DFT results

compound  space group  functional  remark  result
Cu6GaSi  #25  r²SCAN  -  L* value 75; CIE a* 26; b* value 3; chroma C* 26
Li3PaO4  #139  r²SCAN  -  electron effective mass for density of states calculations 19 mₑ; effective conduction band density of states (300 K) 2.1e+21 cm⁻³; E_CB2 − E_CB1 0.12 eV; hole effective mass 1.8 mₑ; mh* (DOS) 2.3 mₑ; effective DOS Nv (T = 300 K) 8.6e+19 cm⁻³
Ca2MgPt4Zn3  #115  r²SCAN  -  total DOS at the Fermi energy calculated with SOC 0.31 per eV per atom; atomisation energy per atom including spin-orbit effects 3.84 eV atom⁻¹
Gd2Au5Al10Si2  #139  r²SCAN  metallic, and in good metals electrons carry most of the heat  Pugh's ductility index (B/G) 2.29; longitudinal wave velocity 4.82 km/s; transverse wave speed cT 2.53 km/s; average sound speed v_avg 2.83 km/s; θ_Debye 319 K; amorphous limit of the lattice thermal conductivity 0.79 W m⁻¹ K⁻¹
HfIrSn  #189  r²SCAN  -  L* value 75; CIE a* -1; b* value 0.00; chroma C* 1
Na3CrPu2Se6  #12  r²SCAN  -  magnitude of ms(Cr) with SOC 3.13 μ_B; magnitude of ms(Pu) with SOC 4.63 μ_B; total ms (with SOC) 12.72 μB per formula unit
PbLu2F8  #12  r²SCAN  -  Lu 4f electron count per atom (filled states) 14; normalized first moment of the occupied Lu 4f projected density of states about the VBM -0.52 eV; F 2p electron count per atom (filled states) 5.6; normalized first moment of the occupied F 2p projected density of states about the VBM -2.19 eV
Y2MgCo  P4/mmm  r²SCAN  -  mean atomic volume 24 Å³ per atom
Rb4CuSi2O7  P-1  r2SCAN+U  -  Néel transition temperature 0.97 K; TMF 2.3 K; Curie-Weiss temperature θCW -2.5 K; magnon energy bandwidth 1.2 meV; maximum spin-wave velocity 1.4 km/s; slowest magnon speed 0.09 km/s
Fr2NaAlF6  #166  r²SCAN  -  E_above_hull 0.0 meV atom⁻¹; volumetric mass density 5.92 g/cc; DFT+SOC formation energy -3.394 eV atom⁻¹
CaNiSc4O8  #160  r2SCAN+U  -  electron effective mass m* 1.70 mₑ
Cu3Ag  #74  r²SCAN  -  nearest-neighbour Cu–Cu distance 2.49 Å; NN Cu–Ag separation 2.64 Å
CaMgIrSn  #36  r²SCAN  -  interband imaginary permittivity ε″ at 0.5 eV 34; interband imaginary permittivity ε″ at 0.75 eV 35; interband imaginary permittivity ε″ at 1 eV 35; interband imaginary permittivity ε″ at 1.25 eV 28; interband imaginary permittivity ε″ at 1.5 eV 20; interband imaginary permittivity ε″ at 2 eV 11
C6H5ClN2O2  #2  r2SCAN+rVV10  -  enthalpy of formation -0.1 eV atom⁻¹
CaIr2O6  #162  r²SCAN  -  Pugh's ductility index (B/G) 2.33; longitudinal wave velocity 4.85 km/s; transverse wave speed cT 2.53 km/s; average sound speed v_avg 2.83 km/s; θ_Debye 360 K; amorphous limit of the lattice thermal conductivity 1.0 W m⁻¹ K⁻¹
Na2BaNpF8  #119  r²SCAN  -  me* (∥ ab) 48 mₑ